Calculated properties

We ran r2SCAN+U on CaV₂O₆ (calcium metavanadate) (space group P2/c) and found that its density is 2.92 g/cm³ and its energy above competing phases is 41 meV/atom. We ran a transistor's simulation (drift-diffusion, with an input set by hand) on Ga₂AsTe (space group P3̄m1) (carriers: electrons, level: amset-hse06, length: 16, thickness: 5, oxide: 1, gates: 2, supply: 0.7, off: -8, permittivity: 10.5) (remark: with a chosen input; with a gap too narrow to bar tunnelling) and found that its on-current of the n-type transistor is 1148 μA/μm, its subthreshold swing of the n-type transistor is 68 mV per decade and its drain-induced barrier lowering of the n-type transistor is 41 mV/V. We ran r2SCAN+rVV10 on Al₂MgSc(1 0 0) surface (space group I4/mmm) and found that its surface energy is 1.3 J/m². We ran r2SCAN+U+rVV10 on CuCOPF₆(3 1 1) surface (space group P2₁3) (remark: perhaps lowered by a distortion) and found that its surface energy is 0.1 J/m². When VNb₇C₈ (space group Fm3̄m) is calculated with DFT (r2SCAN), the energy of formation is -0.6 eV per atom. We ran DFT (r2SCAN) on Ga₈Ni₉Dy₂ (space group R3̄m) and found that its density is 9.01 g/cm³, its energy above competing phases is -17 meV/atom and its states at Fermi level is 0.51 per eV per atom. We ran r2SCANh on Cu₂PbSiSe₄ (space group P3₁21) and found that its net moment is 0.0 μB per atom. We ran DFT (r2SCAN) on Bi₃CuTi₅ (space group P6₃/mcm) and found that its shear modulus is 63 GPa and its Young's modulus is 158 GPa. When CuS (copper(II) sulphide) (space group R3̄m) is calculated with DFT (r2SCAN), the energy of formation is -0.3 eV per atom. In experiments on CuS (P63/mmc), the formation enthalpy is -53.1 kJ/mol (298 K). When W₇V(3 1 0) surface (space group Im3̄m) is calculated with DFT (r2SCAN), the surface energy is 4.0 J/m². When Mn4Al3Si5 (space group P4mm) is calculated with DFT (r2SCAN), the energy of formation is -0.3 eV per atom. We ran r2SCAN+rVV10 on PdRb₆Ge₄Cl₂₄(1 1 6̄) surface (space group C2/m) (remark: perhaps lowered by a distortion) and found that its surface energy is 0.2 J/m².